Calculated properties

[r²SCAN+rVV10] NbN(100) [Fm-3m]/Lu2Si2O7(110) [C2/m] junction: shortest distance across = 2.15 Å, interface dipole = -0.374 eV